Computed values

| Formula | Case | Method | Remark | Effective correlation energy U (charge 0) [eV] |
|---|---|---|---|---|
| H interstitial near the Si(001) interface with HfO2 | 0.6 Å into the Si from interface 1, the upper (001) face of Si against HfO2, bonded to 1 O at charge +1, bonded to 1 Hf + 1 Si at charge -1 | TASK | one site in one model; its depth differs with its charge; the same calculation in HSE06 missed its lab check | -1.77 |